According to r2SCAN, MnPt2Se6 (space group C2/m) has a shear modulus of 16 GPa and a Young's modulus E of 40 GPa.

At the r²SCAN+rVV10 level, LiSn3Se4 (space group I4/mmm) shows a transport spin polarisation Pt (negative for minority spin) of 0.00 %, a Fermi velocity (RMS average) of 5.78 10⁵ m/s, a lowest Drude plasma frequency in any crystal direction of 2.53 eV, a ρλ of 25.7 10⁻¹⁶ Ω m², a resistivity–mean free path product along the most favorable axis of 21.1 10⁻¹⁶ Ω m² and a resistivity–mean free path product along the least favorable axis of 45.5 10⁻¹⁶ Ω m².

At the HSE06 level, Na2SrGeSe4 (space group I-42m) shows a calculated Eg^dir of 2.65 eV.

According to r2SCAN, double perovskite LiLa2NbO6(100) has a surface energy γ of 0.94 J/m2.

At the r2SCAN level, NaTl5Pb5 (space group Cm) shows a bulk elastic modulus of 33 GPa.

At the r2SCAN level, Nb4Co2N (space group Fd-3m) shows a V/N of 13.9 Å3/atom.

According to r2SCAN, PtInGe (space group P4/nmm) has a bulk elastic modulus of 116 GPa.

At the r2SCAN level, TlDy3Te2 (space group C2/m) (temperature: 300) shows a four-phonon scattering rate of heat-carrying phonons normalized to their total rate at 300 K (Boltzmann equation, r2SCAN functional) of 11.3 % and a Λ50 at 300 K (phonon BTE, r2SCAN) of 36.5 nm.

According to r²SCAN+rVV10, from the Fermi surface, BiIn2Te3 (space group P-3m1) has an average plasma frequency ωp of 4.16 eV.

At the r²SCAN+rVV10 level, CdAsP (space group I212121) shows a V/N of 23.4 Å3/atom.

According to r²SCAN, with independent particles, Fe5Ge (space group P-3m1) has an extinction coefficient κ of the film at a wavelength of 193 nm of 1.67 and a n_film(193 nm) of 1.74.

At the r²SCAN+rVV10 level, BaZnAsF (space group P4/nmm) shows a V/N of 21.0 Å3/atom.

At the r2SCAN level, Ga2AlP3(116) (space group I-4m2) shows a surface energy γ of 0.96 J/m2.

According to r2SCAN, Hf3O (space group R-3c) has a width of the energy window where the principal components of Re ε differ in sign of 0.00 eV, a CIELAB chroma of 4, a L* value of 74, a CIE a* of 4, a CIE 1976 colour parameter b* of -2 and a minimum plasma frequency over polarization directions of 1.85 eV.

According to r²SCAN+rVV10, Sb2TeSe2 (space group R3m) has a bulk elastic modulus of 34 GPa.

According to Meep, on r²SCAN, GdMnSi (space group P4/nmm) has an image contrast of the mask's dense lines of 95.2 % and a mask-induced best-focus difference between two pitches of 7.3 nm.